DFT results

Crystal; Space group; Functional; Result
RbCuSe4; P212121; r²SCAN+rVV10; "density 4.85 g/cm³; energy above competing phases -5 meV/atom; cohesive energy 3.12 eV/atom"
Be2GeSiP4; I-4; r2SCAN; volume 17 Å³/atom